[r2SCAN on HSE06 geometries] monoclinic zirconia, Sc_Zr-Sc_Zr pair, charge -1, spin 1/2, about C1 symmetry, nucleus: Zr with 7 O at 2.05 to 2.24 Å, 2.24 Å from the atom with the most spin (remark: this charge is never the stable one; the isotropic part lacks core polarization; in a test radical the isotropic part was over 25% off the all-electron value): ⁹¹Zr dipolar hyperfine term T (A∥ = a_iso + 2T) = 0.52 MHz